Calculated properties

r2SCAN run on Mg₂PdAl (space group P6₃/mmc) finished: mean atomic volume = 18.0 Å3/atom